{"formula": "film of Ca2Ge(001) on rhombohedral Al2O3(01-12)", "xc": "r2SCAN+rVV10 with HSE06 band edges", "valence offset (film less substrate) [eV]": 5.21, "conduction offset (film less substrate) [eV]": -2.29}
{"formula": "P63mc CdSe(0001)A on P63/mmc MoS2(0001), fit 2", "xc": "r2SCAN+rVV10 with HSE06 band edges", "valence offset (film less substrate) [eV]": 0.361, "conduction offset (film less substrate) [eV]": 0.373}